r2SCAN predicts that Ag5 Al7 Ca1 in Imm2 has a formation energy from the elements of -0.15 eV/atom.
r2SCAN predicts that Ta18CdGe11 in C2 has a formation energy from the elements of -0.27 eV/atom.
r2SCAN+rVV10 predicts that Bi3 In1 Se6 in R3m has a formation energy from the elements of -0.49 eV/atom.
HSE06 predicts that La2W2O9 in P-1 has a formation energy from the elements of -2.84 eV/atom. When it is measured, the formation enthalpy is -3707 kJ/mol.